Computed values

Task: estimate the r²SCAN result for the (100) surface of InHf6N3 [P21/m].
Answer: work function 3.82 eV

Task: estimate the GGA-PBEsol result for intermetallic TaPd [P4/nmm].
Answer: mean surface energy of the equilibrium shape 2.43 J/m², share of the equilibrium shape on its main form of face 29 %, flatness of the equilibrium shape 1.13, elongation of the equilibrium shape 1, sphericity of the equilibrium shape 0.95 and formation energy of a 5 nm particle -0.070 eV per atom

Task: estimate the r²SCAN result for C₂GeZr₄ [Cmcm].
Answer: formation energy -0.91 eV per atom

Task: estimate the r2SCAN+rVV10 result for the (001) surface of LaScIr [P4/nmm].
Answer: work function 2.70 eV

Task: estimate the r2SCAN+rVV10 result for the rubidium copper zirconium sulfide Rb₂Cu₂ZrS₄ [P4₂/mcm].
Answer: net magnetic moment 0.00 μB per atom

Q: What does r2SCAN+rVV10 give for Rb2Ba3I8 [C2/m]?
A: The density is 3.65 g/cm³, the energy above competing phases is 98 meV/atom and the cohesive energy is 3.43 eV/atom.

Task: estimate the HSE result for the bismuth platinum sulfide BiPtS [P2₁3].
Answer: calculated band gap 0.00 eV

Q: What does r2SCAN+rVV10 give for the nickel osmium antimonide NiOsSb₄ [P2/m]?
A: The density is 9.52 g/cm³, the energy above competing phases is 42 meV/atom, the cohesive energy is 4.21 eV/atom and the states at Fermi level is 0.21 per eV per atom.

Task: estimate the r²SCAN result for a neutral Bi vacancy in SrBiO3 [P21/c].
Answer: change of the net moment by a vacancy 0.00 μB

Task: estimate the r2SCAN+rVV10 result for the (1 0 1) surface plane of AuCuGaInTe₄ [I-4].
Answer: surface energy 0.42 J/m²

Q: What does r²SCAN give for intermetallic La₂RhZn [Amm2]?
A: The formation energy is -0.54 eV per atom.

Q: What does r2SCAN+rVV10 give for a neutral vacancy on the sulfur sublattice (VS) in GaGeS [P-3m1]?
A: The change of the net moment by a vacancy is 0.00 μB.

Task: estimate the HSE result for V2P4S13 [P-1].
Answer: calculated least direct gap 2.38 eV

Task: estimate the GW (G₀W₀@r2SCAN) result for N₂O₃Zr₃ [Cmcm] (start: r²SCAN).
Answer: calculated band gap 4.35 eV

Task: estimate the HSE result for the magnesium rhenium carbide Mg₃₁ReC₄₈ [Cm].
Answer: calculated band gap 1.37 eV

Q: What does r²SCAN give for the (100) surface of Ho2Nb3Si4 [P21/c]?
A: The adsorption energy of whole N2 in r2SCAN is -1.09 eV.